crystal; space group; system; functional; result
BeB2C2; Pmmn; temperature: 300, grain: 20, mass of: Be, mass: 40.0; Boltzmann equation in r2SCAN, with Be's mass set to 40; average lattice thermal conductivity at 300 K for a grain size of 20 nm (BTE, r2SCAN, atomic mass of one element modified) 19.29 W m-1 K-1
GaVO4; Cmcm; -; HSE06; maximum directional lattice thermal conductivity κ_lat at T = 300 K (BTE with HSE06 force constants) 13.83 W m-1 K-1